{"formula": "Fe5Hf", "sg": "F-43m", "case": "(001) in-plane biaxial strain of -1%", "xc": "DFT-LDA", "average volume per atom [Å^3/atom]": 11.9}